Simulation summary

We ran vdW-DF-cx on epsilon-iron and found that its density of states within about 0.2 eV of the Fermi level is 1.180 states/eV per atom and its mean Fermi velocity is 3.678 10⁵ m/s.

When Ag1 Al3 in No. 47 is calculated with DFT-r2SCAN, the density of states within about 0.2 eV of the Fermi level is 0.308 states/eV per atom, the Drude plasma energy (mean over directions) is 9.543 eV and the resistivity times mean free path, ρλ (mean over directions) is 7.553 10⁻¹⁶ Ω m².